DFT results

* Mg2C3 (C2/m): HSE06 calculated widest band gap in the vicinity of the Fermi level 2.325 eV, calculated HOMO-LUMO energy gap ΔE_HL 2.325 eV
* PH4Br (P4/nmm), neutral H vacancy, 48-atom cell, chemical potentials of the pure elements: SCAN+rVV10 (remark: doubtful: it includes the strain energy of another functional's geometry) formation enthalpy 1.61 eV
* Al3InAu2 (P-4m2), neutral Au-on-In antisite, supercell of 24 atoms: r2SCAN mean density of states in a window of roughly ±0.4 eV centred on E_F 0.304 states/eV per atom
* orthorhombic WP2, W-site Rh, substitution level 1/12: r2SCAN+rVV10+SOC mean density of states in a window of roughly ±0.4 eV centred on E_F 0.188 states/eV per atom
* Ag4Cu4Ti2SeS7 (C2), close pair: r2SCAN pair binding energy (negative = bound) -0.002 eV
* In8P6AsSb (Pm), neutral Sb-on-In antisite (site 3 of 8), 32-atom cell: HSE12 calculated widest band gap in the vicinity of the Fermi level 0.413 eV, calculated HOMO-LUMO energy gap ΔE_HL 0.413 eV
* orthorhombic BaSiO3, Si-site vanadium, substitution level 1/8: PBEsol ΔE_sub 1.86 eV
* WTi4N5 (Fmmm): r2SCAN lattice parameter c 21.26 Å, density ρ 7.653 g/cm³, average nearest-neighbour interatomic distance 2.113 Å, average distance between W and its 6 nearest neighbours 2.141 Å